RPBE//rev-vdW-DF2 gives adsorbed C₂H₄ on Co/Si-terminated CoSi(100) (remark: the same calculation in rev-vdW-DF2 missed its lab check) an E_ads (negative if bound) of -0.69 eV and a formation energy ΔE_f with respect to gaseous CH₄ and H₂ of 1.73 eV.
vdW-DF2 gives MgCp2 adsorbed on θ-TaN(0001), with a full layer of NH in the places of the next N (molecular adsorbate, areal density 1.12 nm⁻²) (remark: not checked against measurements; an idealized termination) an adsorption energy E_ads (negative = exothermic) of -0.50 eV.
RPA@PBEsol//r2SCAN+rVV10 gives acetylacetone (enol) adsorbed on bare Si(100), with buckled dimers (p(2×2)) (molecular adsorbate, areal density 0.85 nm⁻²) (remark: the same calculation in CCSD(T)-corrected RPA+rSE missed its lab check; at best metastable, as a reacted form is lower in r2SCAN+rVV10) an adsorption energy E_ads (negative = exothermic) of -2.52 eV.
rev-vdW-DF2//r2SCAN+rVV10 gives O₂ on hydroxylated β-phase Ga₂O₃(010), 5.8 terminal and 5.8 bridging OH per nm² (molecular adsorbate, areal density 0.73 nm⁻²) (remark: not checked against measurements) an adsorption energy E_ads (negative = exothermic) of -0.13 eV.
RPBE//rev-vdW-DF2 predicts that AlF3 adsorbed on Mo(321) (remark: the same calculation in rev-vdW-DF2 missed its lab check) has an E_ads (negative if bound) of -1.95 eV and a formation energy relative to Al(s), HF(g) and H₂(g) of -5.46 eV.
RPBE-D3//r2SCAN+rVV10 gives adsorbed AlCl₃ on clean Cu₂O(111) (molecular adsorbate, areal density 0.81 nm⁻²) (remark: not checked against measurements; distant slab atoms move, so it may depend on the cell's size; counts from the monomer, though the vapour can be largely dimers; the surface is metastable, as it has a lower form) an adsorption energy E_ads (negative = exothermic) of -3.04 eV.
r2SCAN+rVV10 predicts that HOAc on an otherwise adsorbate-free Ir(111) facet (molecular adsorbate, areal density 0.98 nm⁻²) (remark: this method missed its lab check) has an adsorption energy E_ads (negative = exothermic) of -1.00 eV.
rev-vdW-DF2//r2SCAN+rVV10 predicts that SiMe4 adsorbed on hydroxylated monoclinic ZrO2(-111), with 4.5 bridging OH per nm² (molecular adsorbate, areal density 0.75 nm⁻²) (remark: not checked against measurements) has an adsorption energy E_ads (negative = exothermic) of -0.48 eV.
HSE06-D3//r2SCAN+rVV10 gives F* on clean Ge(100) (asymmetric-dimer p(2×2) phase) (adsorbate surface density 0.78 × 10¹⁸ m⁻²) (remark: the same calculation in r2SCAN+rVV10 missed its lab check) an adsorption energy E_ads (negative = exothermic) of -4.30 eV and an adsorption energy referenced to half a gas-phase F₂ molecule of -3.52 eV.
HSE06-D3//r2SCAN+rVV10 gives adsorbed TiCl₄ on clean In₀.₅Ga₀.₅As(110) (molecular adsorbate, areal density 0.69 nm⁻²) (remark: the same calculation in r2SCAN+rVV10 missed its lab check; the alloy is an ordered stand-in) an adsorption energy E_ads (negative = exothermic) of -1.37 eV.
r2SCAN+rVV10 predicts that (benzene)(1,3-cyclohexadiene)ruthenium adsorbed on amorphous Al2O3 with 7.2 OH per nm² (coverage 0.90 per nm², intact) (remark: not checked against measurements; one small patch, and a learned potential made the glass; the surface is metastable, as it has a lower form) has an adsorption energy E_ads (negative = exothermic) of -0.99 eV.
r2SCAN+rVV10 predicts that Sn(tBu)(NMe2)3 adsorbed on α-cristobalite SiO2(101) with 4.9 single silanols per nm² (molecular adsorbate, areal density 0.61 nm⁻²) (remark: this method missed its lab check) has an adsorption energy E_ads (negative = exothermic) of -1.35 eV.
rev-vdW-DF2 predicts that AlH₂(acac)* on Al–Ni-terminated NiAl(110) (acac: acetylacetonate) (remark: this method missed its lab check) has an E_ads (negative if bound) of -1.94 eV and a formation energy relative to Al(s), CH₄(g), H₂O(g) and H₂(g) of 2.30 eV.
r2SCAN+rVV10 predicts that MoCl₅ adsorbed on hydroxylated monoclinic HfO₂(1̄11) with 2.3 × 10¹⁴ terminal and 2.3 × 10¹⁴ bridging OH per cm² (molecular adsorbate, areal density 0.76 nm⁻²) (remark: not checked against measurements; partly dissociated, with a bond stretched by over 18%; a bond of the surface opens) has an adsorption energy E_ads (negative = exothermic) of -3.17 eV.
RPBE-D3//r2SCAN+rVV10 predicts that aniline adsorbed on hydroxylated wurtzite ZnO(0001), with 5.6 bridging OH per nm² (coverage 0.92 per nm², intact) (remark: not checked against measurements; the slab has an unscreened polarization field; a bond of the surface opens) has an adsorption energy E_ads (negative = exothermic) of -1.69 eV.
RPBE-D3//r2SCAN+rVV10 gives EtCOOH adsorbed on bare α-MoO3(010) (molecular adsorbate, areal density 0.77 nm⁻²) an adsorption energy E_ads (negative = exothermic) of -0.38 eV.